Computed values

AlBr_ads + H_ads → Al_ads + HBr_ads on the (110) surface of molybdenum; optB88-vdW//rev-vdW-DF2 (remark: this method puts whole depositions too far uphill); reaction energy relative to isolated adsorbed species, without coadsorbate interactions 2.07 eV